Simulation summary

| Compound | Symmetry | Case | Method | Result |
|---|---|---|---|---|
| C | Fd3̄m, no. 227 | silicon–vacancy pair (VC–SiC), spin-1 center with charge 0, near-D_3d configuration | PBEsol on HSE06 geometries | total spin population on the C atoms 1.94 electrons; total spin population on the Si atoms 0.06 electrons |
| 4H-SiC | - | silicon-site vanadium next to carbon-site chlorine, 4H, charge 0, S = 1, quasi-cubic C and Si sites, approx. Cs symmetry | r2SCAN on HSE06 geometries | total spin population on the C atoms 0.08 electrons; total spin population on the Cl atoms 0.04 electrons; total spin population on the Si atoms 0.13 electrons; total spin population on the V atoms 1.75 electrons |